{"formula": "MoSTe", "case": "sheet", "xc": "PBEsol", "remark": "doubtful", "electron effective mass [mₑ]": 0.64}
{"formula": "HfGeSi4N8", "sg": "P1", "xc": "GLLB-SC", "electron effective mass [mₑ]": 0.51}
{"formula": "CrPS4", "sg": "C2/m", "xc": "r2SCAN+rVV10", "electron effective mass [mₑ]": 0.89}
{"formula": "Ga4LuIn3O12", "sg": "R3", "xc": "PBEsol", "electron effective mass [mₑ]": 0.23}
{"formula": "SiV2MoO10", "sg": "P-4", "xc": "PBE+D3(BJ)", "remark": "doubtful", "electron effective mass [mₑ]": 2.07}
{"formula": "In2AlGaO6", "sg": "R3", "xc": "PBEsol", "electron effective mass [mₑ]": 0.23}
{"formula": "Si3C2Ge", "sg": "C2221", "xc": "LDA", "remark": "doubtful: the gap is so narrow that the bands may be inverted", "electron effective mass [mₑ]": 0.23}
{"formula": "NaBiO2", "sg": "I41/amd", "xc": "r2SCAN", "electron effective mass [mₑ]": 0.28}
{"formula": "Na4SbVAs4", "sg": "I222", "xc": "PBE", "electron effective mass [mₑ]": 1.31}
{"formula": "La4Hf3ZrO14", "sg": "R-3m", "xc": "PBE", "remark": "doubtful", "electron effective mass [mₑ]": 2.71}
{"formula": "Ge2SnN4", "sg": "Pm", "xc": "PBEsol+D3(BJ)", "electron effective mass [mₑ]": 0.19}
{"formula": "Sb4SeS3I4", "sg": "Pm", "xc": "PBE+D3", "electron effective mass [mₑ]": 0.37}
{"formula": "Li2Nb2N3F3", "sg": "C2", "xc": "PBEsol", "electron effective mass [mₑ]": 1.47}
{"formula": "rhombohedral germanium monoselenide", "sg": "R3m", "case": "2D form, 1-layer-thick film", "xc": "PBE", "electron effective mass [mₑ]": 0.31}
{"formula": "Be3ZnSSe3", "sg": "R3m", "xc": "PBEsol+D3(BJ)+U", "electron effective mass [mₑ]": 0.38}
{"formula": "Sc5InN6", "sg": "C2/m", "xc": "r2SCAN", "electron effective mass [mₑ]": 0.33}
{"formula": "beta-zirconium chloronitride", "xc": "PBE+D3(BJ)", "electron effective mass [mₑ]": 0.86}
{"formula": "Bi2Sb2Se3Te3", "sg": "Cm", "xc": "RPBE+D3", "remark": "doubtful: the gap is so narrow that the bands may be inverted", "electron effective mass [mₑ]": 0.14}
{"formula": "MgH2WO5", "sg": "P-1", "xc": "PBE", "electron effective mass [mₑ]": 3.31}
{"formula": "magnesium sulphate", "sg": "Cmcm", "xc": "PBEsol", "electron effective mass [mₑ]": 0.52}
{"formula": "Sb2SeTe2", "sg": "R3m", "case": "2D form, 1-layer-thick film", "xc": "PBE+D3(BJ)", "electron effective mass [mₑ]": 0.11}
{"formula": "indium metaphosphate", "sg": "Cc", "xc": "r2SCAN+D3(BJ)", "electron effective mass [mₑ]": 0.60}
{"formula": "Ti2GeO6", "sg": "C2", "xc": "PW91", "remark": "doubtful", "electron effective mass [mₑ]": 1.80}
{"formula": "W3MoSe4Te2S2", "sg": "Pm", "xc": "PBEsol", "electron effective mass [mₑ]": 0.53}
{"formula": "Li4MgZnSiGeO8", "sg": "Pm", "xc": "PBEsol", "electron effective mass [mₑ]": 0.44}
{"formula": "MoSeTe", "sg": "P63mc", "xc": "LDA", "electron effective mass [mₑ]": 0.51}
{"formula": "rocksalt sodium hydride", "xc": "PBE", "electron effective mass [mₑ]": 0.48}
{"formula": "CsScMoWO8", "sg": "P3m1", "xc": "PBE", "electron effective mass [mₑ]": 1.27}
{"formula": "InGaAl2Sb2As2", "sg": "Pm", "xc": "LDA", "remark": "doubtful: the gap is so narrow that the bands may be inverted", "electron effective mass [mₑ]": 0.04}
{"formula": "In2GaP2As", "sg": "Cm", "xc": "PBE", "remark": "doubtful: the gap is so narrow that the bands may be inverted", "electron effective mass [mₑ]": 0.02}
{"formula": "Y5In3O12", "sg": "P1", "xc": "r2SCAN+D3(BJ)", "electron effective mass [mₑ]": 0.43}
{"formula": "Ca4Te3Se", "sg": "Pm-3m", "xc": "PBEsol", "electron effective mass [mₑ]": 0.33}